compound & space group & case & method & remark & result & experimental value \\
\hline
MnRh2Al3 & P4/mmm & +1% biaxial strain in the (110) plane & MS1 & - & atomic volume 13.2 A^3/atom & - \\
orthorhombic HgPbS$_2$ & #38 & at the lattice parameters of PbSnS$_2$ & HSE06 hybrid DFT & doubtful: the gap is so narrow that the bands may be crossed or inverted & theoretical E$_g$^dir 1.427 eV & - \\
trigonal Ge$_2$LaNi$_2$Zr & #164 & - & DFT (PBEsol) & - & ρ$_{0λ}$ within the basal plane 19.26 10⁻¹⁶ Ω m²; c-axis resistivity scaling figure of merit (ρ$_{0λ}$) 14.12 10⁻¹⁶ Ω m²; VRH Poisson's ratio 0.279; polycrystalline longitudinal sound velocity 5.134 km/s; polycrystalline transverse sound velocity 2.841 km/s; Debye temperature from elastic constants 360.4 K & - \\
Zr5MoSi4 & P4/m & - & r2SCAN+SOC & - & N(E) within ~0.2 eV of E$_F$ 0.452 states/eV per atom & - \\
trigonal AlHSnSr & #156 & - & PBEsol on HSE06 bands + SOC & doubtful & hole mobility along the c axis at 300 K 176.5 cm² V⁻¹ s⁻¹ & - \\
Ga3P2As & P3m1 & - & DFT (PBEsol) & - & lowest optical phonon frequency at Γ (imaginary shown as negative) 62.63 cm⁻¹; average κ$_L$ at 300 K 38.21 W m⁻¹ K⁻¹; κ$_{lat}$ ⊥ c at 300 K 41.40 W m⁻¹ K⁻¹; lattice thermal conductivity κ$_L$ along c at 300 K 31.82 W m⁻¹ K⁻¹; average lattice thermal conductivity of the isotopically pure crystal at 300 K 39.56 W m⁻¹ K⁻¹ & - \\
tetragonal Ag$_2$BInSe$_4$ & #82 & - & r2SCAN meta-GGA & - & direction-averaged hole mass m$_h$ (harmonic mean) 0.680 m_0 & - \\
β-Al$_2$O$_5$Ti & - & uniaxially strained by +2.4% along [010] & r2SCAN meta-GGA & - & lowest optical phonon frequency at Γ (imaginary shown as negative) 151.0 cm⁻¹; average electronic part of the relative permittivity 3.862; isotropically averaged refractive index n(λ → ∞) 1.965 & unstrained Al2O5Ti (Cmcm): refractive index 2.025 (at 589 nm, least principal value) \\
rhombohedral Al$_4$As$_3$InP$_2$ & #160 & - & DFT (PBEsol) & - & atomic volume 22.8 A^3/atom & - \\
trigonal As$_2$Cu$_2$Ti & #164 & - & DFT (PBEsol) & - & N(E) within ~0.2 eV of E$_F$ 0.257 states/eV per atom; Voigt–Reuss–Hill shear modulus 47.37 GPa; Young's modulus (Voigt–Reuss–Hill average) 126.1 GPa; elastic stiffness c11 192.5 GPa; elastic stiffness c12 87.24 GPa; elastic stiffness c13 94.20 GPa & - \\
tetragonal MnPt$_2$Sc & #139 & - & r2SCAN meta-GGA & - & N(E) within ~0.2 eV of E$_F$ 0.334 states/eV per atom; ⟨v$_F$⟩ 6.272 10⁵ m/s; spin polarisation near the Fermi level -20.30 %; highest spin moment of any atom 4.233 μB & - \\
trigonal Pb$_2$SSe$_2$Sn & #164 & - & r2SCAN meta-GGA & - & volumetric mass density 7.193 g/cc; average nearest-neighbor distance 3.005 Å; lattice parameter a 4.285 Å; c-axis lattice parameter 10.50 Å; average nearest-neighbor distance at the 6-coordinate Sn site 3.013 Å & - \\
trigonal BaO$_6$PtW & #149 & - & DFT (PBEsol) & - & formation energy -1.91 eV/atom & - \\
monoclinic RuSi$_2$Ti$_2$ & #12 & - & HSE06 hybrid DFT & - & N(E) within ~0.4 eV of E$_F$ 0.501 states/eV per atom & - \\
Sc4AuGa3 & P4/mmm & - & DFT (PBEsol) & - & formation energy -0.68 eV/atom & - \\
tetragonal Al$_2$NbTi & #123 & - & PET-OMAD-S (machine-learned potential) & without LO-TO splitting & highest phonon wavenumber at q = 0 (without LO–TO splitting) 311 cm⁻¹ & - \\